Computed values

## Ca3Ag2Zn2P4 (P-3m1)
DFT (r2SCAN) results
total magnetic moment per atom: 0.00 μB per atom

## BaSn₃S₄ (P2₁/m), (210) facet
HSE06, as a correction to r2SCAN+rVV10 results
HSE06 ionisation potential (IP): 3.91 eV
electron affinity χ calculated with HSE06: 2.83 eV

## La5RuTe4 (C2/m), (101) surface
DFT (r2SCAN) results
γ_surf: 0.50 J/m2

## ordered Mg₀.₁₂₅Zn₀.₈₇₅O (Cm)
the study of doping limits (r2SCAN, against HSE06's band edges) results
E_C − E_F at the n-type doping limit: -1.71 eV
p-type pinning level E_pin − E_VBM: 0.13 eV

## LiZrCu₄ (F-43m), (210) facet
DFT (r2SCAN) results
γ_surf: 1.72 J/m2

## BaYZn3GaO7 (P63mc)
hybrid DFT (HSE06) results
calculated minimum vertical gap between the valence and conduction bands: 4.02 eV

## CuGa₃As₂Te₂ (P-4m2), (001) facet
DFT (r2SCAN) results
remark: on (001), next to Cu and Te
E_a(H₂(g) dissociative adsorption, r2SCAN): 1.679 eV
E_FS(H₂ dissociation, adjacent fragments, r²SCAN): 1.62 eV
DFT-r2SCAN transition-state energy for bond cleavage in H₂: 1.68 eV

## Nb₃Be₃Ga₂ (Cmcm), (131) facet
DFT (r2SCAN) results
γ_surf: 2.53 J/m2

## CaYO(BO3) (Pnma)
DFT (r2SCAN) results
total magnetic moment per atom: 0.00 μB per atom

## Ca₅Al₂Sb₆ (Pbam)
DFT (r2SCAN) results
formation energy: -0.95 eV per atom

## TmNiB₄ (Pbam), (211) facet
DFT (r2SCAN) results
non-dissociative H₂S adsorption energy with the r2SCAN functional: -0.74 eV

## perovskite TbVO₃ (Pnma)
r2SCAN+U results
shear modulus of elasticity: 94 GPa

## Lu16Cu15NiO48 (P-1)
r2SCAN+U results
shear modulus of elasticity: 71 GPa
modulus of elasticity: 185 GPa

## TiTaNb (Fmm2), (111) facet
DFT (r2SCAN) results
γ_surf: 2.41 J/m2

## Ca₃TlN (Pm-3m)
RPA on RPBE's orbitals, for r2SCAN+rVV10's lowest face results
RPA surface energy: 0.74 J/m2

## ordered Hf₀.₂₅Zr₀.₇₅N (Pm-3m)
DFT (r2SCAN) results
remark: with spin-orbit coupling
decomposition energy (negative if stable): 41 meV per atom

## BiInSe (Pnma)
HSE06 with spin-orbit coupling where it matters, at 300 K results
density of states effective mass of holes calculated with the HSE06 hybrid functional: 0.87 m_0

## Ag₂ZnSnSeS₃ (Cm)
DFT (r2SCAN) results
formation energy: -0.46 eV per atom

## YHf₅N₆ (C2/m)
RPBE results
RPBE ΔE_ads(*H): -0.47 eV
RPBE ΔE_ads(*S): -2.06 eV
RPBE adsorption energy of H relative to that of S: 1.59 eV

## YSiSe₃ (P2₁/c)
r2SCAN+rVV10 results
total magnetic moment per atom: 0.00 μB per atom

## Cd₂ZnTe₃ (Cc), In dopant on a Cd site
derived from HSE06, and from the study of a defect (r2SCAN+rVV10, against HSE06's band edges, with one trapped carrier's self-interaction removed) results
E_f(ionized donor, E_F = E_CBM): 1.02 eV

## Ti₇NbN₈ (Fm-3m)
r2SCAN+rVV10 results
formation energy: -1.92 eV per atom

## Co₁₄Al (P4₂/mnm), N interstitial
DFT (r2SCAN) results
interstitial nitrogen binding energy: -0.99 eV
effective volume of one added nitrogen atom: 7.1 Å3
change in total magnetic moment of the cell on adding one N atom: -0.92 μ_B

## Dy₃NTe₃ (P2₁/c)
G0W0@r2SCAN results
remark: 4f levels left out
calculated E_g^G₀W₀: 2.18 eV

## ZrSn2 (Fddd), (101) surface
DFT (r2SCAN) results
work function: 4.13 eV

## LuFeAl (Amm2)
DFT (r2SCAN) results
volume: 17.4 Å3/atom

## Sc₇Al₂₄SbN₃₂ (Cm), spin-restricted
r2SCANh results
calculated energy band gap: 1.71 eV

## Y₄CI₅ (C2/m)
r2SCAN+rVV10 results
total magnetic moment per atom: 0.00 μB per atom

## HfTiCN (R3m)
r2SCAN+rVV10 results
shear modulus of elasticity: 200 GPa
modulus of elasticity: 480 GPa

## Mg₃Ta₂O₈ (C2/c)
hybrid DFT (HSE06) results
volume: 12.3 Å3/atom

## LuAg₄ (I4/m)
DFT (r2SCAN) results
total magnetic moment per atom: 0.00 μB per atom

## L10 CoPt (P4/mmm), (101) surface
DFT (r2SCAN) results
H adsorption energy (r2SCAN): -0.54 eV